Calculations on PhEt adsorbed on Mo(111) (PhEt: ethylbenzene) with rev-vdW-DF2 (remark: this method missed its lab check) yield an adsorbate binding energy (negative = attractive) of -2.04 eV and a formation energy (reference species: CH<sub>4</sub>(g), H<sub>2</sub>(g)) of 5.46 eV. Calculations on oxygen-site fluorine in baddeleyite (ZrO<sub>2</sub>) (charge 0, spin 1/2, on the O site with 3 Zr at a mean 2.09 Å, about C1 symmetry, nucleus: Zr with 7 O at 2.07 to 2.29 Å, 3.32 Å from the atom with the most spin) with r2SCAN on HSE06 geometries (remark: hardly checked against measurements for such a metal; the orbital term is left out, and may be large; the isotropic part lacks core polarization; in a test radical the isotropic part was over 25% off the all-electron value) yield a ⁹¹Zr anisotropic hyperfine coupling constant b (A∥ = a + 2b) of -1.84 MHz. With PBEsol (partly with r2SCAN force constants) + T-matrix and Boltzmann transport, we obtain for carbon-site arsenic in 4H-SiC (4H polytype, C(h) site, q = +1, no phonon-carrier scattering, defect concentration 1×10²⁰ cm⁻³, directionally averaged) (remark: the same calculation in r2SCAN missed its lab check on dopants that give free carriers; the defect's scattering is probably a little low) a lattice thermal conductivity at 300 K with defect scattering from force-constant changes only of 313 W m⁻¹ K⁻¹. Calculations on the complex formed by silicon-site phosphorus and nitrogen-site oxygen in β-Si<sub>3</sub>N<sub>4</sub> (minimum-energy configuration at every charge state) with DFT-HSE06 (remark: the pair may not be bound; not checked against measurements) yield a relaxation volume (charge state +2, electron reservoir at the VBM) of -3.0 Å3, a relaxation volume in charge state +2 with the Fermi level at the conduction band minimum of 1.4 Å3, a dΔE_f/dε for (001) in-plane biaxial strain (positive in tension), q = +2, ε<sub>F</sub> = 0 at the VBM of 50 meV/%, a strain derivative of the defect formation energy for uniaxial stress along [100] (tensile strain positive), charge state +2, E<sub>F</sub> at the VBM, minimum over defect orientations of 2 meV/% and an upper limit over orientations of the formation energy vs. tensile strain slope, uniaxial stress along [100], charge +2, Fermi energy at the valence band edge of 23 meV/%. Calculations on the intermediate in the aqueous oxidation of the Si-Ge bond of SiH(GeH3)(SiH3)-GeH3 (a cluster model of SiGe) by HO2⁻ (3 further explicit waters, etchant at 1 mol/L, multistep oxidation; at this point: adduct) with ωB97M-V/SMD//B3LYP-D4 yield a Wiberg bond order (WBO) of the silicon–germanium bond to the leaving group of 0.92, an IAO net charge q(Si) of the central atom of 0.44 e, an IAO charge on the leaving Ge of 0.17 e and a Si–O Wiberg index for the newly created bond of 0.38. Calculations on the reaction Ru(EtCp)2 → C14H17Ru* + H* (by C-H scission, with the H going to the surface's N; Ru(EtCp)2 = bis(ethylcyclopentadienyl)ruthenium) on clean TiN (100) facet (1.16 nm² supercell) with rev-vdW-DF2//r2SCAN+rVV10 (remark: not checked against measurements) yield a reaction energy from the separated reactants to the adsorbed products of -0.03 eV. Calculations on the gas-phase dissociative electron attachment e⁻ + Ta(iPr)F4 → Ta(iPr)F3⁻ (rearranged) + F with ωB97M-V//ωB97X-D3(BJ) (remark: not checked against measurements) yield an E<sub>th</sub> (thermochemical, 0 K) of 4.85 eV. Calculations on the band of the rock of SiH3 bonded to Si (mixed with the antisymmetric Si-C stretch of C bonded to four Si; rock of SiH2 bonded to C and Si; the higher in wavenumber of 2 such; one mode per cell) at the reacting site after the step Si2H6(g) → Si2H5* + H* (at the two atoms of one dimer (bare Si and bare C)) on clean 2×1-reconstructed Si(001) surface (cell area 2.4 nm²) with r2SCAN+rVV10 (remark: not checked against measurements; this method's intensities are noisy on Si and Ge, and weak ones by twofold or more; the product may have lower forms; less sure, as it couples to atoms that were held) yield an infrared band strength per cell for out-of-plane polarisation of 0.1 km/mol. With r2SCAN on HSE06 geometries, we obtain for a carbon interstitial defect in monoclinic Ga<sub>2</sub>O<sub>3</sub> (charge +3, spin 1/2, about Cs symmetry, nucleus: O with 1 C at 1.35 Å and 1 Ga at 1.96 Å, 1.35 Å from the atom with the most spin) (remark: this charge is never the stable one; in a test radical the isotropic part was over 25% off the all-electron value) an isotropic part of the ¹⁷O hyperfine tensor of -58.5 MHz and an electron–nuclear dipolar coupling constant T for ¹⁷O (A∥ = A<sub>iso</sub> + 2T) of -11.3 MHz. Calculations on an O vacancy with added SH near the interface of amorphous HfO<sub>2</sub> on amorphous In<sub>2</sub>O<sub>3</sub> (0.6 Å from interface 1 on the amorphous In<sub>2</sub>O<sub>3</sub> side) with DFT-HSE06 (remark: one site in one model; shallow levels aren't counted; the passivant doesn't stay bonded at the defect; includes a wider rearrangement of the stack) yield a lowest-formation-energy charge state with the Fermi level at the valence band edge of amorphous In<sub>2</sub>O<sub>3</sub> of 3 e and a stable defect charge for the Fermi level at the bottom of the conduction band of amorphous In<sub>2</sub>O<sub>3</sub> of 1 e. With optB88-vdW//rev-vdW-DF2, we obtain for the H-elimination step cyclo[CH<sub>2</sub>CH<sub>2</sub>CH<sub>2</sub>CHCH]* → cyclo[CH<sub>2</sub>CH<sub>2</sub>CHCHCH]* + H* on an Ru(0001) slab (remark: the same calculation in rev-vdW-DF2 missed its lab check) an energy barrier for the surface reaction from the adsorbed initial state of 0.29 eV and an E<sub>TS</sub> relative to the gas-phase reactant of -1.11 eV. With DFT-PBEsol, we obtain for P on Se's site next to a vacancy of Se in 2H-WSe2 (space group P63/mmc) (2H polytype, at the measured lattice, charge 0, C3v symmetry, local vibrational mode: the 2nd highest of 2, 2-fold degenerate) a harmonic frequency ω of 367 cm-1. Calculations on hexagonal WRh<sub>3</sub> (space group P6<sub>3</sub>/mmc) with RPBE + Boltzmann transport (remark: the same calculation in r2SCAN missed its lab check) yield a ρ<sub>ph</sub> along the a axis at 673 K of 54.8 μΩ·cm, a ρ<sub>c</sub>(673 K), phonon-limited of 45.9 μΩ·cm and a direction-averaged phonon-limited resistivity at 673 K of 51.4 μΩ·cm. With DFT-PBEsol, we obtain for zinc-doped Hf<sub>0.5</sub>Zr<sub>0.5</sub>O<sub>2</sub> in the polar Pca2_1 phase, Zn on 3.12% of cation sites with compensating V_O on 1.56% of O sites (film orientation (001), biaxial strain +2%, alloy model: one Zr<sub>16</sub>Hf<sub>15</sub>ZnO<sub>63</sub> SQS, domain state: single, tensor axes: 1 = long axis, 3 = P direction from the fluorite reference) (remark: not checked against measurements) a C44 of 74 GPa, a C55 of 63 GPa and a C66 of 93 GPa. Calculations on HfI4 adsorbed on a full inhibitor layer of butylphosphonic acid (bound by BuPO3H2 → PC4H10O3* + ½ H2; 5.4 per nm²) on clean W(110) (1.48 nm² supercell) with transition-state theory on r2SCAN+rVV10 (remark: not checked against measurements; with estimated vibrations) yield a k<sub>B</sub> T² d ln k<sub>des</sub>/dT for molecular desorption at 250 °C of 0.50 eV, a base-10 logarithm of the Arrhenius A factor for non-dissociative desorption in s⁻¹ at 250 °C of 17.8, a 150 °C rate constant for desorption as the intact molecule, as log10(k/s⁻¹) of 11.8 and a 250 °C rate constant for desorption as the intact molecule, as log10(k/s⁻¹) of 13.0. With HSE06 ΔSCF on r2SCAN geometries, we obtain for a Zn atom (neighbours O at 1.89, 1.95, 2.01 and 2.04 Å; nearest metal In at 2.99 Å; 3.77 Å from the defect) at interstitial H (charge +1; as a hydroxyl; nearest metals Ga at 2.3 Å, In at 2.6 Å, Ga at 2.6 Å, Zn at 2.7 Å and Ga at 2.9 Å) in glassy InGaZnO<sub>4</sub> (remark: not checked against measurements; a learned potential made the glass; without the cell's charged background, about 0.2 eV higher per unit of positive charge) a Zn 2p chemical shift in binding energy, referenced to the average of all Zn sites in the defect-free film of -0.22 eV. Calculations on gaseous Te(iPr)2⁻ (doublet, in loosely held pieces, anion of: diisopropyltellurium) with ωB97X-D3(BJ) (remark: the ion is at best metastable) yield a distance between the closest pair of tellurium and carbon atoms of 2.166 Å. Calculations on the reaction O-H* + O-MoCl4* → (O)2MoCl3* + HCl (later ligand exchange; following O-H* + MoCl5 → O-MoCl4* + HCl; the grafted Mo is bonded to one O of the surface) on hydroxylated α-Al<sub>2</sub>O<sub>3</sub>(0001) with 15.3 bridging OH/nm² (1.37 nm² surface cell) with r2SCAN+rVV10 (remark: this method missed its lab check on barriers; other bonds change too) yield a reverse activation energy from the adsorbed products of 1.10 eV. With transition-state theory on ωB97M-V//PBE0-D3(BJ) with Lindemann falloff, we obtain for the gas-phase reaction Al(C2H5)2(dmap) → AlH(C2H5)(dmap) + C2H4 (dmap: 1-dimethylamino-2-propoxide) (remark: this method missed its lab check on main-group rates) a log10 k (s⁻¹) at 300 °C in 100 Pa N<sub>2</sub> of -5.9. With DFT-r2SCAN, we obtain for an O atom (bonded to 4 Ga; 2.90 Å from the defect) at an O vacancy (charge 0; the missing O was bonded to 3 Ga; nearest metals Ga at 1.6 Å, Ga at 1.6 Å, Ga at 2.3 Å, Ga at 3.3 Å and Ga at 3.7 Å) in amorphous Ga-Zn oxide (Ga:Zn = 5:1) (remark: such values missed their lab check; a learned potential made the glass) a ¹⁷O C_Q of 2.16 MHz and an asymmetry η<sub>Q</sub> of the quadrupole coupling tensor of 0.46. Calculations on an O atom (neighbours Zn at 1.90 Å (which has 4 O), Zn at 1.96 Å (4 O), Zn at 1.97 Å (3 O), In at 2.19 Å (6 O); H at 2.14 Å; 2.02 Å from the defect) at an O vacancy holding one H (charge -1; as H on metal; the missing O was bonded to 1 Ga and 2 Zn; nearest metals Zn at 1.6 Å, Ga at 1.6 Å, Zn at 2.2 Å, Zn at 2.6 Å and In at 3.3 Å) in a-InGaZnO (In:Ga:Zn = 2:1:1) with HSE06 ΔSCF on r2SCAN geometries (remark: not checked against measurements; a learned potential made the glass; the structure isn't a minimum in HSE06; it may ionize in a larger cell; metals trap two of the electrons, and in HSE06 such forms are almost never as stable as charge +1; without the cell's charged background, about 0.2 eV higher per unit of positive charge) yield an O 1s chemical shift in binding energy, referenced to the average of all O sites in the defect-free film of -0.57 eV. Calculations on Sn substituting for Pt at the unstable stacking fault for 1/6[11-2] slip on (111) in cubic Pt (space group Fm-3m) with DFT-r2SCAN yield a Bader charge on Sn at the site closest to the fault plane of 1.28 e, a d<sub>min</sub>(Sn–X) at the site nearest the fault plane, X = any neighboring atom of 2.776 Å, a net atomic charge of Sn from Bader analysis, far from the fault of 1.31 e, a nearest-neighbor distance of Sn far from the fault of 2.794 Å and a defect relaxation volume away from the fault, in the bulk-like region of 3.7 Å3. With r2SCAN on r2SCAN+rVV10 geometries, we obtain for one H2 molecule in hydrogenated amorphous carbon with 36 atomic percent hydrogen (simulated as C<sub>96</sub>H<sub>54</sub>) (min.-energy site, 1 cell, d(center–nearest atom) = 2.41 Å in pristine glass, min. contact d(H···H) = 2.23 Å) (remark: not checked against measurements; the glass is a bond-switching model) an E<sub>sol</sub> (vs. free gas, < 0 if bound) of -0.01 eV. Calculations on the gas-phase dissociative electron attachment e⁻ + TeCl(NMe2) → Te(NMe2)⁻ + Cl with PBE0-D3(BJ)//ωB97X-D3(BJ) (remark: not checked against measurements) yield an E<sub>th</sub> (thermochemical, 0 K) of 1.21 eV.